Computed values

Crystal	Symmetry	System	Functional	Remark	Result	observed
Cd2GeO4	Pnma, no. 62	-	HSE06 hybrid DFT	-	electronic permittivity 3.13; lowest optical vibration at Γ 42 cm⁻¹; highest vibration at Γ, with the longitudinal shift 808 cm⁻¹	-
V4CrOs	P3m1, no. 156	-	r2SCAN meta-GGA	-	shear modulus 92 GPa; Young's modulus 241 GPa	-
Mn2AlSi2	C2/m, no. 12	-	r2SCAN meta-GGA	-	magnetic moment 0.80 μB per atom	-
Ba5CdAl5	P-6m2, no. 187	-	r2SCAN meta-GGA	-	density 4.25 g/cm³; energy above competing phases 2 meV/atom; cohesive energy 2.96 eV/atom; states at Fermi level 0.62 per eV per atom	-
defect chalcopyrite CdGa2Se4	-	-	Boltzmann equation in r2SCAN+rVV10	-	share of the lattice thermal conductivity that is tunnelling between modes at 300 K by the Boltzmann equation in r2SCAN 1.05 %; ratio of the best direction's lattice thermal conductivity to the worst's at 300 K by the Boltzmann equation in r2SCAN 1.19; lattice thermal conductivity in its worst direction at 300 K by the Boltzmann equation in r2SCAN 4.49 W/(m K); mean width of the phonons, as a share of their frequency, at 300 K by the Boltzmann equation in r2SCAN 0.95 %; mean lattice thermal conductivity at 300 K by the Boltzmann equation in r2SCAN 4.77 W/(m K)	-
LaSiTe3	P21/c	(10-2) surface	r2SCAN meta-GGA	-	surface energy 0.31 J/m²	-
rock-salt ZnS	Fm-3m	-	r2SCAN meta-GGA	-	bulk modulus 98 GPa	bulk modulus 85 GPa (high-pressure phase, powder, isothermal, extrapolated to zero pressure, derivative assumed 4, static compression)
Cu3(SeO3)2F2	C2/m, no. 12	-	r2SCAN+U+rVV10	-	largest atomic moment 0.74 μB; magnetisation 0.00 T; lead of parallel spins over the best other order -40 meV per magnetic atom	-
Fe3Co4Ge2	P-3m1, no. 164	-	r2SCAN, with independent particles	-	film's extinction coefficient k at 248 nm 1.85; film's refractive index n at 248 nm 1.99	-
chalcopyrite MgSiP2	I-42d, no. 122	-	Boltzmann equation in r2SCAN+rVV10	-	share of the lattice thermal conductivity that is tunnelling between modes in r2SCAN with dispersion forces at 300 K 0.98 %; ratio of the best direction's lattice thermal conductivity to the worst's at 300 K by the Boltzmann equation in r2SCAN 1.05; lattice thermal conductivity in its worst direction at 300 K by the Boltzmann equation in r2SCAN 24.73 W/(m K); mean width of the phonons, as a share of their frequency, in r2SCAN with dispersion forces at 300 K 0.6 %; mean lattice thermal conductivity at 300 K by the Boltzmann equation in r2SCAN 25.47 W/(m K)	-
Pt5ZnAs	P4/mmm, no. 123	-	r2SCAN meta-GGA	-	formation energy -0.35 eV per atom	-
AgAsSe2	R-3m	-	r2SCAN+rVV10, with independent particles	-	film's extinction coefficient k at 248 nm 2.36; film's refractive index n at 248 nm 0.60	-
sulvanite Cu3NbTe4	P-43m, no. 215	-	r2SCAN meta-GGA	-	lattice thermal conductivity in its best direction at 300 K by the Boltzmann equation in r2SCAN 5.01 W/(m K)	-
Sr3CaSn4O12	Pm, no. 6	-	HSE06 hybrid DFT	-	volume 13.0 Å³ per atom	-
Ca2ScSbO6	P21/c, no. 14	-	Boltzmann equation in r2SCAN	-	share of the lattice thermal conductivity that is tunnelling between modes at 300 K by the Boltzmann equation in r2SCAN 7.75 %; ratio of the best direction's lattice thermal conductivity to the worst's at 300 K by the Boltzmann equation in r2SCAN 1.11; lattice thermal conductivity in r2SCAN at 300 K in the worst direction 6.68 W/(m K); mean width of the phonons, as a share of their frequency, at 300 K by the Boltzmann equation in r2SCAN 1.80 %; mean lattice thermal conductivity at 300 K by the Boltzmann equation in r2SCAN 6.93 W/(m K)	-
Sr2ZnUO6	P21/c	-	r2SCAN meta-GGA	-	lattice thermal conductivity in its best direction at 300 K by the Boltzmann equation in r2SCAN 2.75 W/(m K)	-
Mo2S3	P21/m, no. 11	-	r2SCAN, from the Fermi surface	-	mean plasma frequency 2.84 eV	-
Li4Th3Si4	Immm, no. 71	-	r2SCAN meta-GGA	-	formation energy -0.55 eV per atom	-
NaNi4As3	P4/mmm, no. 123	-	r2SCAN meta-GGA	-	bulk modulus 105 GPa	-
Co4GeB	Pnma	-	r2SCAN meta-GGA	the magnetic order is undecided	magnetic moment 0.00 μB per atom	-
Cu2CdSnTe3S	Cm, no. 8	-	r2SCAN+rVV10	-	density 5.87 g/cm³; energy above competing phases 33 meV/atom; cohesive energy 3.23 eV/atom	-
BaMnTe2	Pnma	-	r2SCAN+rVV10	-	largest atomic moment 4.28 μB; magnetisation 0.00 T; lead of parallel spins over the best other order -78 meV per magnetic atom	-
Ruddlesden-Popper Ba2ZrO4	I4/mmm	-	r2SCANh	-	static dielectric constant 33.2	-
Y2Ti2O7	P21/c, no. 14	(120) face	r2SCAN meta-GGA	-	surface energy 1.12 J/m²	-